With r2SCAN+rVV10, we obtain for the etch step Cl(g) → Cl (on the site's own Si), with the surface's Si-Si (the named bond) parted (the first reaction of Cl• near the Si-Si back bond of (*Si)2SiCl2; once the site has reacted with 1 HCl) on (111) surface of silicon with one H atop every top-layer Si atom (1.15 nm^2 surface supercell) (remark: not checked against measurements; the path was followed in a higher electronic state; without the halogen atom's spin-orbit coupling) an E(product) − E(separated reactants) of -1.78 eV.

With ωB97M-V without VV10//ωB97X-D3(BJ), we obtain for gaseous BF2(NH2) (name: aminodifluoroborane) an electric dipole moment of 2.68 D.

With optB88-vdW on rev-vdW-DF2 geometries, we obtain for an ordered monolayer of the phosphonic acid C4H11O3P (R-PO(OH)2 → RPO3* + H2, R = butyl) on pristine (111) facet of Cu (surface density 4.55 molecules per nm², 1 in each cell) (remark: not checked against measurements) a grafting energy per molecule from the vapour onto the ungrafted surface (favourable when negative) of -1.20 eV.

With HSE06 on r2SCAN geometries, we obtain for an O atom (bonded to 2 Ga and 1 Zn at 1.83 to 1.96 Å) in a-InGaZnO4 at a low density of 5.24 g/cm³ (melt-quench model no. 7, without defects) (remark: such values missed their lab check; a learned potential made the glass) a ¹⁷O quadrupolar coupling constant C_Q of 5.23 MHz.

Calculations on oxidation by aqueous H2O2 of the Ge–H bond in SiGe modeled as a GeH(SiH3)F–H cluster (3 extra explicit H2O, [etchant] = 1 M, multistep oxidation pathway) with LC-ωPBE-D3(BJ)/SMD//B3LYP-D4 (remark: this method missed its lab check; ωB97M-V's barriers for Ge and SiGe are far above those from measured etch rates) yield a Δ‡G at 25 °C (greatest increase from the reactants or any preceding local minimum) of 161.4 kJ/mol and a log10 of the Eyring rate constant per bond (s⁻¹) at 25 °C and 1 M etchant of -15.5.

Calculations on dissociative electron attachment to gas-phase MnH2 yielding H⁻ and MnH with CCSD(T)//ωB97X-D3(BJ) (remark: not checked against measurements; a ground state's spin is unsure) yield a 0 K thermochemical threshold energy of 2.27 eV.

With r2SCAN+rVV10, we obtain for one Ni atom on suspended single-layer 1H-WSe2 with a vacancy cluster of one W plus its six nearest-neighbour Se atoms (remark: not checked against measurements; the empty opening is metastable; the atom falls into the opening, which then holds it; a hop in from further out wasn't calculated; leaving the opening costs more) a trans-sheet penetration energy barrier measured from the as-landed position of 0.00 eV.

With ωB97M(2)//PBE0-D3(BJ), we obtain for the gas-phase reaction MoO2(Me-amd)2 → MoO(Me-amd)2 + O (Me-amd: N,N'-dimethylacetamidinato) (remark: not checked against measurements) a bond dissociation enthalpy at 298 K of 505.7 kJ/mol.

Calculations on Mo (space group Im-3m, cubic) (stretched along [110], otherwise unconstrained) with r2SCAN (remark: not checked against measurements; approximate; only a few wavevectors were tested) yield an ideal strength (true stress, limited by phonon instability) of 39.4 GPa and a tensile ε_eng at instability onset of 20.1 %.

Calculations on the surface reaction IrCl(CO)3_ads → Ir(CO)3_ads + Cl_ads on single-crystal Ir(111) with RPBE//rev-vdW-DF2 (remark: this method puts whole depositions too far uphill) yield a ΔE_rxn (species adsorbed separately) of -0.35 eV.

Calculations on the surface reaction CH3C(C)CH3_ads → CH3C(C)CH2_ads + H_ads on single-crystal Ru(0001) with harmonic transition-state theory on r2SCAN+rVV10//rev-vdW-DF2 (remark: the same calculation in rev-vdW-DF2 missed its lab check on barriers) yield a log10(k_f/s⁻¹) at 200 °C of 6.3, a log10(k_f/s⁻¹) at 300 °C of 7.4, a log10(k_f/s⁻¹) at 400 °C of 8.2 and a log₁₀(k_−1/s⁻¹), reverse step, per site with θ = 1 for each reacting adsorbate, T = 300 °C of 3.3.

Calculations on Si-C cleavage by F⁻(aq) in Si(OH)3-CH(SiH3)2 (cluster model for SiC or SiCO) (microsolvated by 3 extra waters, 1 mol/L etchant, associative route) with ωB97M-V/SMD//B3LYP-D4 (remark: this method missed its lab check) yield a gas-phase electronic contribution to ΔG‡ at 25 °C of -63.8 kJ/mol, a ΔΔG‡_solv (continuum model, 25 °C) of 101.7 kJ/mol, a zero-point correction to the Gibbs free energy barrier at 25 °C of 10.5 kJ/mol, a thermal contribution to the activation enthalpy (excluding zero-point energy) at 25 °C of -4.0 kJ/mol and an entropic contribution (−TΔS‡) to the Gibbs free energy of activation at 25 °C of 62.6 kJ/mol.

Calculations on S on O's site in monoclinic HfO2 (space group P21/c) (on the O site with 3 Hf neighbours at a mean 2.08 Å, net spin 0 μB at charge 0 and 1 μB at charge -1) with HSE06 (remark: such energies were too low in their lab check) yield a vertical defect-to-conduction-band transition energy, initial charge -1 of 1.00 eV.

With B3LYP-D4/C-PCM, we obtain for the third transition state in the aqueous cleavage of the Si-N bond of SiH(NH2)2-NHSiH3 (a cluster model of hydrogen-rich nitride or polysilazane) by HF (3 further explicit waters, etchant at 1 mol/L, associative path; at this point: Si-O forms and H transfer) a d(Si–N) for the bond to the leaving group of 1.730 Å, an imag. freq. (abs. value) of 70 cm-1, an incipient Si–O bond length of 2.908 Å and a bond angle between the attacking and departing groups of 173 degrees.

With rev-vdW-DF2 with spin-orbit coupling, we obtain for a 6-layer stack of InSe in AbbA BccB AbbA BccB AbbA BccB stacking (stacking listed bottom to top, anions in uppercase) (remark: not checked against measurements) a valence band edge vs. the vacuum level above the top surface (at 0.12 of the way along Γ→K) of -5.533 eV, a projected weight of the highest-energy valence band state on layer 1 from the bottom of 8 %, a projected weight of the highest-energy valence band state on layer 2 from the bottom of 17 %, a projected weight of the highest-energy valence band state on layer 3 from the bottom of 25 %, a projected weight of the highest-energy valence band state on layer 4 from the bottom of 24 % and a projected weight of the highest-energy valence band state on layer 5 from the bottom of 18 %.

With rev-vdW-DF2, we obtain for Al substituting for one Ni atom 4.0 Å beneath the (111) surface of ferromagnetic Ni a signed vertical distance of Al above the clean slab's top atoms of -3.99 Å, an Al displacement from the ideal lattice site of 0.02 Å, a shortest Al–Ni distance of 2.47 Å, an Al Bader charge of 1.94 e, a change in the slab's magnetic moment of -2.4 μB and a maximum host-atom displacement Δr_max of 0.05 Å.

Calculations on interstitial Si in TiSi2 (space group Fddd, orthorhombic) (silicon split-interstitial pair on the silicon sublattice, minimum-energy dumbbell found, in the setting with c the longest axis and a the shortest) with RPBE + dilute-defect thermodynamics (remark: not checked against measurements) yield an E_f^eff (300 °C, stoichiometric) of 2.32 eV, an effective formation energy at 300 °C with 0.2 at.% excess Si of 1.38 eV and an effective formation energy at 300 °C with 0.2 at.% excess Ti of 3.09 eV.

Calculations on the gas-phase dissociation TaMeCl4 → TaMeCl3 + Cl with r2SCAN-D4//ωB97X-D3(BJ) (remark: not checked against measurements) yield a BDE at 0 K of 3.97 eV.

With r2SCAN, we obtain for AlAs (space group F-43m, cubic) (stretched along [100], otherwise unconstrained) a minimum Al–As distance at maximum stress among atoms that are neighbors in the unstrained crystal of 2.69 Å and a d_max(Al–As) at peak stress over pairs that are neighbors at zero strain of 2.69 Å.

With PBE0-D3(BJ)//ωB97X-D3(BJ), we obtain for the gas-phase dissociative ionization e⁻ + Zn(MeCp) → Zn⁺ + MeCp + 2 e⁻ (remark: not checked against measurements) a 0 K thermochemical threshold energy of 9.88 eV.

With transition-state theory with Eckart tunneling on ωB97M-V//ωB97X-D3(BJ), we obtain for the gas-phase oxidative addition of H2O to RhCl(PF3) to form RhH(OH)Cl(PF3) (remark: this method missed its lab check on rates; needs a change of spin, so may be far slower; may be far slower at low pressure) a log₁₀ k_∞ at 100 °C (singlet PES, k_∞ in cm³ molec⁻¹ s⁻¹) of -19.0, a log₁₀ k_∞ at 200 °C (singlet PES, k_∞ in cm³ molec⁻¹ s⁻¹) of -17.9, a log₁₀ k_∞ at 300 °C (singlet PES, k_∞ in cm³ molec⁻¹ s⁻¹) of -17.1 and a log₁₀ k_∞ at 400 °C (singlet PES, k_∞ in cm³ molec⁻¹ s⁻¹) of -16.5.

With binary-encounter-Bethe (BEB) theory on Hartree-Fock orbitals with an ωB97M-V threshold, we obtain for gaseous HiPr-amd (name: N,N'-diisopropylacetamidine) a peak total electron-impact ionisation cross-section of 24.7 Å².

Calculations on the reaction H3PO4 + Ge(OH)3(NHGeH3) → P(O)(OH)2(OGe(OH)3) + GeH3(NH2) in aqueous solution (in pure water, 1 M undissociated molecules, continuum solvation only) with ωB97M-V/SMD//B3LYP-D4 (remark: checked against only a few measurements) yield a ΔG at 25 °C of -8.3 kJ/mol and an electronic energy of reaction of -16.4 kJ/mol.

With DD-r2SCAN, we obtain for a defect pair of a Si-for-Zr substitution and an O vacancy defect in m-ZrO2 (lowest-energy structure taken separately for each charge) (remark: not checked against measurements) an acceptor ionization energy (0/−1) of 4.88 eV, a pressure coefficient of ε(0/-1) − E_V of 8 meV/GPa and a d[E_C − ε(0/-1)]/dP of -6 meV/GPa.